PBE0-D3(BJ) gives the gas-phase reaction GeMe3(StBu) → GeMe3(SH) + Me2C=CH2 (remark: not checked against measurements) a reaction enthalpy at 298 K of 74.0 kJ/mol and a reaction entropy at 298 K and 1 bar of 191 J/(mol K).
r2SCAN-D4//ωB97X-D3(BJ) gives the gas-phase protolysis SiCl4 + HCOOH → SiCl3OCHO + HCl a reaction enthalpy at 298 K of 3.7 kJ/mol.
optB88-vdW//PBE0-D3(BJ) gives the gas-phase reaction PtCl2 → PtCl + Cl (remark: not checked against measurements; spin-orbit coupling is treated only roughly) a reaction enthalpy at 298 K of 362.5 kJ/mol.
ωB97M-V//PBE0-D3(BJ) gives the gas-phase reaction Rh(Me-amd)(C2H4)2 + H2 → RhH(C2H4)2 + HMe-amd (Me-amd: N,N'-dimethylacetamidinato) (remark: not checked against measurements) a reaction enthalpy at 298 K of 86.3 kJ/mol, a Gibbs energy of reaction at 298 K and 1 bar of 67 kJ/mol, a Gibbs energy of reaction at 500 K and 1 bar of 53 kJ/mol and a Gibbs energy of reaction at 700 K and 1 bar of 40 kJ/mol.
rev-vdW-DF2//PBE0-D3(BJ) predicts that the gas-phase reaction Rh(MeCp)(chd) → Rh(cyclo[CH2CHCHCHCHCH]) + MeCpH (MeCpH: 1-methylcyclopentadiene, chd: 1,3-cyclohexadiene) (remark: not checked against measurements; a ground state's spin is unsure) has a reaction enthalpy at 298 K of 339.8 kJ/mol.
PBE0-D3(BJ) predicts that the gas-phase reaction Hf(iBu)(OMe)3 → HfH(OMe)3 + Me2C=CH2 (remark: not checked against measurements) has a reaction enthalpy at 298 K of 108.6 kJ/mol and a reaction entropy at 298 K and 1 bar of 169 J/(mol K).
PW6B95-D3(BJ)//ωB97X-D3(BJ) gives H + SiCl(CH3)3 → HCl + Si(CH3)3 (abstraction, gas phase) a reaction enthalpy at 298 K of 61.4 kJ/mol.
PBE0-D3(BJ)//ωB97X-D3(BJ) predicts that the gas-phase abstraction GeH4 + CH3 → GeH3 + CH4 has a reaction enthalpy at 298 K of -81.7 kJ/mol.